{"formula": "Au4Ga3Bi3", "sg": "P3m1, No. 156", "case": "(0001) biaxial strain, ε = +1%", "xc": "MS-PBEl", "mean density of states in a window of roughly ±0.2 eV centred on EF [states/eV per atom]": 0.387}
{"formula": "NiRu3Co2", "sg": "Amm2, No. 38", "xc": "MGGAC", "mean density of states in a window of roughly ±0.2 eV centred on EF [states/eV per atom]": 1.068, "spin polarization around the Fermi energy [%]": -2.66, "maximum spin magnetic moment on a single atom [μ_B]": 1.908}
{"formula": "Sc5Pt4Li", "sg": "P4/mmm, No. 123", "case": "(001) biaxial strain, ε = -2.4%", "xc": "LDA (VWN)", "mean density of states in a window of roughly ±0.2 eV centred on EF [states/eV per atom]": 0.857}
{"formula": "Co2NiPt3", "sg": "P3m1, No. 156", "xc": "MGGAC", "mean density of states in a window of roughly ±0.2 eV centred on EF [states/eV per atom]": 0.832, "spin polarization around the Fermi energy [%]": -58.74, "maximum spin magnetic moment on a single atom [μ_B]": 2.178}
{"formula": "Si2Te", "sg": "Cmcm, No. 63", "xc": "LDA", "mean density of states in a window of roughly ±0.2 eV centred on EF [states/eV per atom]": 0.207}
{"formula": "Mo3Rh", "sg": "Pm-3n", "case": "+1.5% biaxial strain in the (110) plane, other dimensions held", "xc": "r²SCAN", "mean density of states in a window of roughly ±0.2 eV centred on EF [states/eV per atom]": 1.284, "energy relative to the unstrained structure [meV per atom]": 12.29, "half-trace of the in-plane stress tensor (compression negative) [GPa]": 8.623}
{"formula": "ZrBi", "sg": "P213, No. 198", "xc": "HSE", "mean density of states in a window of roughly ±0.2 eV centred on EF [states/eV per atom]": 0.394, "isotropic shear modulus μ (Hill approximation) [GPa]": 57.69, "Young's modulus (Voigt–Reuss–Hill average) [GPa]": 145.5, "stiffness matrix element C11 [GPa]": 200.5, "stiffness matrix element C12 [GPa]": 52.25, "stiffness matrix element C44 [GPa]": 48.75}
{"formula": "3R-Nb2CS2", "xc": "LDA", "mean density of states in a window of roughly ±0.2 eV centred on EF [states/eV per atom]": 0.321}
{"formula": "rock salt cadmium telluride", "sg": "Fm-3m, No. 225", "xc": "GGA-PBEsol", "mean density of states in a window of roughly ±0.2 eV centred on EF [states/eV per atom]": 0.462, "average Fermi velocity [10⁵ m/s]": 6.010}
{"formula": "W2ReTe4Se2", "sg": "P3m1", "xc": "LDA", "mean density of states in a window of roughly ±0.2 eV centred on EF [states/eV per atom]": 0.238}
{"formula": "HfN", "sg": "P63/mmc", "case": "started as P63/mmc", "xc": "revTPSS", "mean density of states in a window of roughly ±0.2 eV centred on EF [states/eV per atom]": 0.259}
{"formula": "Ti2WMn3", "sg": "P4/mmm, No. 123", "xc": "vdW-DF-cx", "mean density of states in a window of roughly ±0.2 eV centred on EF [states/eV per atom]": 0.630, "spin polarization around the Fermi energy [%]": -27.43, "maximum spin magnetic moment on a single atom [μ_B]": 0.618}
{"formula": "ordered Mg0.5Zn0.5La2Ag", "sg": "R-3m, No. 166", "case": "-0.5% uniaxial deformation along [0001]", "xc": "r²SCAN", "mean density of states in a window of roughly ±0.2 eV centred on EF [states/eV per atom]": 1.028, "energy relative to the unstrained structure [meV per atom]": 0.170, "uniaxial stress (+ tensile, − compressive) [GPa]": -0.331}
{"formula": "TiCu2Ga", "sg": "Fm-3m", "xc": "rSCAN", "mean density of states in a window of roughly ±0.2 eV centred on EF [states/eV per atom]": 0.390, "average Fermi velocity [10⁵ m/s]": 5.372}
{"formula": "Ag2Cu2Al", "sg": "Imm2", "case": "-1% uniaxial strain along [100]", "xc": "GGA-PBEsol", "mean density of states in a window of roughly ±0.2 eV centred on EF [states/eV per atom]": 0.268, "uniaxial stress (+ tensile, − compressive) [GPa]": -0.467}
{"formula": "LiZrPd2", "sg": "P63/mmc, No. 194", "xc": "GGA-PBEsol", "mean density of states in a window of roughly ±0.2 eV centred on EF [states/eV per atom]": 0.497, "isotropic shear modulus μ (Hill approximation) [GPa]": 44.48, "Young's modulus (Voigt–Reuss–Hill average) [GPa]": 119.2, "stiffness matrix element C11 [GPa]": 168.5, "stiffness matrix element C12 [GPa]": 92.43, "stiffness matrix element C13 [GPa]": 92.87}
{"formula": "Rh5Pd", "sg": "P-3m1, No. 164", "xc": "LAK", "mean density of states in a window of roughly ±0.2 eV centred on EF [states/eV per atom]": 1.391}
{"formula": "Hf4C2AsSe", "sg": "P-6m2, No. 187", "case": "-2.25% biaxial (0001) strain at constant perpendicular cell length", "xc": "r²SCAN", "mean density of states in a window of roughly ±0.2 eV centred on EF [states/eV per atom]": 0.283, "energy relative to the unstrained structure [meV per atom]": 21.42, "half-trace of the in-plane stress tensor (compression negative) [GPa]": -10.05}
{"formula": "Np2Pt2In", "sg": "P4/mbm, No. 127", "xc": "LDA", "remark": "not the ground state", "mean density of states in a window of roughly ±0.2 eV centred on EF [states/eV per atom]": 3.278, "spin polarization around the Fermi energy [%]": 80.24, "maximum spin magnetic moment on a single atom [μ_B]": 3.180}
{"formula": "MoCo2PtSi5", "sg": "Cm, No. 8", "case": "lattice parameters set to MoCo2NiSi5 values", "xc": "BEEF-vdW", "mean density of states in a window of roughly ±0.2 eV centred on EF [states/eV per atom]": 0.086}
{"formula": "Fe2Ir2Co2GaSi", "sg": "P-4m2", "xc": "HSE03", "mean density of states in a window of roughly ±0.2 eV centred on EF [states/eV per atom]": 0.216, "spin polarization around the Fermi energy [%]": 43.23, "maximum spin magnetic moment on a single atom [μ_B]": 3.439}
{"formula": "OsNi6Cu", "sg": "P4/mmm, No. 123", "xc": "GGA-PBEsol", "mean density of states in a window of roughly ±0.2 eV centred on EF [states/eV per atom]": 1.242, "isotropic shear modulus μ (Hill approximation) [GPa]": 109.4, "Young's modulus (Voigt–Reuss–Hill average) [GPa]": 285.9, "stiffness matrix element C11 [GPa]": 340.7, "stiffness matrix element C12 [GPa]": 204.4, "stiffness matrix element C13 [GPa]": 199.5}
{"formula": "Pd2Zn3", "sg": "P-3m1, No. 164", "case": "(0001) biaxial strain, ε = +2%", "xc": "r²SCAN", "mean density of states in a window of roughly ±0.2 eV centred on EF [states/eV per atom]": 0.346, "energy relative to the unstrained structure [meV per atom]": 7.097, "half-trace of the in-plane stress tensor (compression negative) [GPa]": 3.715}
{"formula": "NiWSb2", "sg": "P63/mmc, No. 194", "xc": "HSE", "mean density of states in a window of roughly ±0.2 eV centred on EF [states/eV per atom]": 0.267, "isotropic shear modulus μ (Hill approximation) [GPa]": 73.31, "Young's modulus (Voigt–Reuss–Hill average) [GPa]": 188.7, "stiffness matrix element C11 [GPa]": 207.2, "stiffness matrix element C12 [GPa]": 100.8, "stiffness matrix element C13 [GPa]": 121.3}